Computed values

cubic Cu (space group Fm-3m), brittle cleavage along a (111) sheet of Mn solutes occupying Cu lattice sites, 1 Mn per 3 primitive in-plane unit cells (planar density 6.03 × 10¹⁴ cm⁻²), electrically neutral cell, fracture plane between layers initially 2.06 Å apart
functional: PBEsol on rescaled r2SCAN geometries
remark: the same calculation in r2SCAN missed its lab check
E$_{seg}$ per Mn atom (bulk → relaxed cleavage surface, negative values weaken cohesion): 0.11 eV
relative change in relaxed cleavage energy compared with the pristine crystal: 3.3 %